At the r2SCAN-D4/SMD//B3LYP-D4 level, the cleavage of the Si–Si bond in the Si cluster model SiH(SiH3)2-SiH3 by aqueous HF2⁻ (6 additional explicit water molecules, 1 M etchant, associative mechanism) (remark: this method missed its lab check; rough, as its top isn't a saddle) shows a Gibbs energy barrier at 25 °C (largest rise from the reactants or any minimum reached first) of 136.6 kJ/mol and a log10 of the Eyring rate per bond in s⁻¹ (25 °C, 1 mol/L of etchant) of -11.1.
At the RPBE at r2SCAN's lattice level, La on Hf's site next to interstitial H in monoclinic HfO2 (P21/c) (charge -2, C1 symmetry, local vibrational mode: the 2nd highest of 3) shows a harmonic wavenumber (96-site cell, one k-point) of 1237 cm-1.
According to HSE06 ΔSCF on r2SCAN+rVV10 geometries, a Cl atom (in Cl5Si2; bonded to Si; one of 5 alike) of reacted Si2Cl6 (split into Cl5Si2 (on P) and Cl (on In)) on bare (110) face of InP (adsorbed at an areal density of 0.68/nm²) (remark: not checked against measurements; other products may be lower) has a core-level Cl 2p3/2 binding-energy shift (relative to Cl bonded to Si in gaseous Si2Cl6) of -1.59 eV.
According to HSE06, Rh_i in α-aluminum oxide (R-3c) (charge +2, spin 1/2, about Ci symmetry, nucleus: Al with 6 O at 1.82 to 1.99 Å, 3.73 Å from the atom with the most spin, mean of 2 alike) has a quadrupole coupling eQVzz/h of ²⁷Al of -3.93 MHz, a field-gradient asymmetry η of 0.58, a net spin on the atom (in its Voronoi cell) of 0.003 electrons, a net s spin on the atom (in its PAW sphere) of 0.001 electrons, a net p spin on the atom (in its PAW sphere) of 0.001 electrons and a net d spin on the atom (in its PAW sphere) of 0.001 electrons.
At the r2SCAN level, HfO2 (polar orthorhombic, No. 29) doped with Sr and Nb on 3.12% and 6.25% of the cation sites respectively (stress-free, one SQS (Hf29Nb2SrO64), homogeneous switching, polar layers become spacers and spacers become polar) (remark: not checked against measurements; another path to the same state is lower) shows a switching barrier of 51.7 meV per formula unit.
According to r2SCAN, Co_i in 4H-silicon carbide (4H, q = -1) (remark: such values missed their lab check; the frozen core may make Si's shifts 10 to 20% too large) has an initial-state Si 2p binding-energy shift from the perfect crystal (mean over 6 atoms 2.2 Å from the defect's centre) of -0.39 eV and an initial-state Si 2p binding-energy shift from the perfect crystal (mean over 4 atoms 3.8 Å from the defect's centre) of -0.48 eV.
At the r2SCAN+rVV10 level, polar orthorhombic (Pca21) ZrO2 (clamped to the polar phase's (101) plane at +1% biaxial strain, in its own lowest orientation) (remark: not checked against measurements) shows a shortest edge of the pseudocubic cell of 5.073 Å, a middle edge of the pseudocubic cell of 5.111 Å and a longest edge of the pseudocubic cell of 5.292 Å.
At the rev-vdW-DF2 level, the band of the wag of CH2 bonded to C and N (3 modes per cell) at the reacting site after the step Si-H* + Hf(NEtMe)4 → Si-Hf(NEtMe)3* + HNEtMe on Si0.5Ge0.5(100)-(2×1), with one H on each dimer atom (1.2 nm² cell) (remark: not checked against measurements; one random arrangement of the alloy; the product may have lower forms) shows an infrared intensity (per cell, field normal to the surface) of 6.6 km/mol.
At the HSE06 on r2SCAN+rVV10 geometries level, La-doped m-Hf0.75Zr0.25O2 (P21/c), 6.25 cat% La, with 1.56% compensating O vacancies (zero pressure, one Hf23Zr7La2O63 SQS) (remark: not checked against measurements) shows a calculated band gap (counting any defect levels) of 5.03 eV.
According to B3LYP-D4/C-PCM, the first transition state of HF-mediated Si-N bond cleavage in Si(OH)3-NHSi(NH2)3 (silicon nitride cluster) with H3O⁺ present, in water (3 further explicit waters, etchant at 1 mol/L, its parts already together, associative path; at this point: Si-F forms) has a Si-N distance (bond to the leaving group) of 1.742 Å, a magnitude of the imaginary frequency of 126 cm-1, a Si-F distance (forming bond) of 2.223 Å and an angle between the forming bond and the bond to the leaving group of 80 degrees.
According to r2SCAN, the F-43m AlP host with tellurium incorporated at 1.56% of the phosphorus lattice positions (3.8×10²⁰ cm⁻³) (periodic dopants in charge state q = 0, undoped lattice parameters from r2SCAN, w/o SOC) (remark: not checked against measurements) has a dopant scattering potential for electrons (rms matrix element times cell volume, between states 1.15 Å⁻¹ apart and 0.00 eV from the band edge) of 110 eV Å³.
At the DD-r2SCAN level, V_O-Hf_Ga in beta-gallium(III) oxide (with the Ga site 6-coordinated by O (⟨d⟩ = 2.00 Å) and the O site 3-coordinated by Ga (⟨d⟩ = 1.87 Å), net spin moment 1 μ_B at q = +2, 0 μ_B at q = +1, q = +2 metastable) (remark: one charge is never the lowest (negative U); the pair isn't bound at some charges; such values missed their lab check) shows an emission width at 0 K (electron capture at charge +2) of 0.54 eV.
According to PBEsol ΔSCF on r2SCAN+rVV10 geometries, a C atom (in C6H5CoO; bonded to H, 2 C and Co; one of 5 alike) of the adsorbed product of the step CoCp(CO)2 → Co(C5H5)(CO)* + CO* on bare TiN(100) (coverage 0.86 per nm²) (remark: not checked against measurements; the product may have lower forms) has a core-level C 1s binding-energy shift (relative to C bonded to H, 2 C and Co in gaseous CoCp(CO)2, after adding the adsorbate-free surface's work function) of -3.46 eV.
At the r2SCAN on r2SCAN+rVV10 geometries level, a C atom (in C4H12O4Ti; bonded to 3 H and O; C-O 1.40 Å; one of 3 alike) of reacted Ti(OMe)4 (turned into C4H13O5Ti (with OH from the slab, on Si)) on silicon (100) surface (2×1) whose dimers each carry one hydrogen atom and one OH group, with all the groups on the same side of the row (adsorbed at an areal density of 0.85/nm²) (remark: the surface is metastable, as it has a lower form; other products may be lower) shows a Bader charge of C (ground state) of 0.56 e, a Bader charge of C (with the core hole, counting its charge) of -0.53 e, an adsorbate's gain of Bader electrons with the core hole (which overstates the charge transfer) of 0.11 and a range of the initial-state C 1s shifts over the like atoms (highest less lowest) of 0.23 eV.
According to r2SCAN+rVV10//rev-vdW-DF2, the reaction Ru(C2H5)Cp(CO)2* → Ru(C2H5)(CO)2* + (Cp)* on Ru(10-15) precovered with 11.8 H per nm² (surface cell area 1.69 nm²) (remark: the same calculation in rev-vdW-DF2 missed its lab check on clean surfaces' barriers; the barrier may be too high, as the path starts above the reactants' lowest state; DFT didn't follow the whole path) has an activation barrier from the adsorbed reactant of 1.12 eV and an energy of the transition state relative to the gas-phase reactant of -1.47 eV.
According to ωB97M-V/SMD//B3LYP-D4, Si–O bond cleavage in Si(OSiH3)(OH)F-OSiH3 (SiO2 cluster model) by HF with HCl in aqueous solution (3 extra explicit H2O, [preassociated etchant] = 1 M, associative mechanism) (remark: this method missed its lab check) has an electronic energy of the reactant complex relative to the separated reactants of -51.5 kJ/mol, an electronic energy of the first transition state relative to the separated reactants (Si-F forms and H transfer) of -30.7 kJ/mol, an electronic energy of the first intermediate relative to the separated reactants (adduct) of -50.9 kJ/mol, an electronic energy of the second transition state relative to the separated reactants (H transfer) of -37.8 kJ/mol, an electronic energy of the second intermediate relative to the separated reactants (adduct) of -44.1 kJ/mol and an electronic energy of the third transition state relative to the separated reactants (Si-O breaks) of -40.5 kJ/mol.
According to r2SCAN on HSE06 geometries, interstitial N next to interstitial N in wurtzite AlN (P63mc) (charge -1, spin 1/2, about C1 symmetry, nucleus: N with 4 Al at 1.84 to 2.00 Å, 2.32 Å from the atom with the most spin) (remark: in a test radical the isotropic part was over 25% off the all-electron value) has an isotropic ¹⁴N hyperfine coupling a of 28.3 MHz and an axial ¹⁴N hyperfine coupling b (A∥ = a + 2b) of 5.50 MHz.
According to r2SCAN+rVV10, the reaction N-GaMe2* + NH3 + NH3 → N-GaMe(NH2)* + CH4 + NH3 (co-reactant's ligand exchange; following N-H* + GaMe3 → N-GaMe2* + CH4; the grafted Ga is bonded to one N and one NH2 of the surface) on (0001) surface of β-Si3N4 covered with NH2 (6.0 nm⁻²) and NH (6.0 nm⁻²) (1.50 nm² supercell) (remark: not checked against measurements; other bonds change too) has a reaction energy (from the separated reactants to the separated products) of -0.47 eV and a desorption energy of both gaseous products of 0.43 eV.
According to PBEsol, a free-standing 0.59 nm diameter [100] nanowire of Ni (Fm-3m) (9 atoms per repeat, 300 K, current along the wire, by projection on atomic spheres) (remark: very sensitive to the Fermi level) has a share of the ballistic conductance (on the undercoordinated atoms) of 89.0 %.
At the r2SCAN ΔSCF on r2SCAN+rVV10 geometries level, a C atom (in a molecule with no bond to the surface; bonded to H, C and N; 0.2 Å above the adsorbate-free surface's top heavy atom) of intact adsorbed imidazole on TMS-functionalized α-cristobalite SiO2(101) with 2.4 O-TMS and 2.4 OH per nm² (adsorbed at an areal density of 0.61/nm²) (remark: its lab check passed, but had no case like this; one of several forms of this termination) shows a core-level C 1s binding energy (from the vacuum level of the adsorbate-free surface, calibrated to one measured line) of 290.40 eV.
According to r2SCAN ΔSCF, Ga on Ge's site next to interstitial H in rutile GeO2 (P42/mnm) (charge 0, atom: O with 2 Ge at 1.86 Å and 1 Ga at 1.94 Å, 1.9 Å from the defect) (remark: such values missed their lab check) has a core-level O 1s binding-energy shift (relative to the perfect crystal) of -0.47 eV, an initial-state part of the O 1s shift (relative to the perfect crystal) of -0.53 eV and a final-state (screening) part of the O 1s shift (relative to the perfect crystal) of 0.06 eV.
According to PW6B95-D3(BJ)//ωB97X-D3(BJ), the gas-phase oxidative addition Ru(acac)2(CO) + HI → RuH(acac)2I(CO) (acac: acetylacetonate) (remark: the same calculation in ωB97M-V missed its lab check on transition metals' reaction enthalpies; a species has a lower, rearranged form) has a reaction enthalpy at 298 K of 0.5 kJ/mol.
At the HSE06 on r2SCAN geometries level, an O atom (bonded to 1 In and 2 Ga; 1.69 Å from the defect) at interstitial H (charge +1; as a hydroxyl; nearest metals Ga at 2.5 Å, In at 2.6 Å, Ga at 2.6 Å, In at 2.7 Å and In at 2.8 Å) in a-In–Ga–Zn–O with cation ratio In:Ga:Zn = 3:2:1 (remark: such values missed their lab check; a learned potential made the glass) shows a quadrupole coupling C_Q of ¹⁷O of 4.10 MHz.
According to r2SCAN+rVV10//rev-vdW-DF2, O-precovered Mo(110) (11.4 O per nm²) with adsorbed Mo(CH2CHCHCH2)3 (surface cell area 1.75 nm²) (remark: the same calculation in rev-vdW-DF2 missed its lab check on clean surfaces; an adsorbed state may be short-lived; the layer has a lower arrangement that the search missed; it binds differently on the clean surface) has a change in adsorption energy from the clean surface (positive if weaker) of 4.94 eV.